{"formula": "CuMgP", "sg": "P-62m", "xc": "vdW-DF3-opt1", "mean density of states in a window of roughly ±0.2 eV centred on EF [states/eV per atom]": 0.035}
{"formula": "ordered AlP0.5As0.5", "sg": "R-3m", "xc": "HSE06", "mean density of states in a window of roughly ±0.2 eV centred on EF [states/eV per atom]": 0.229}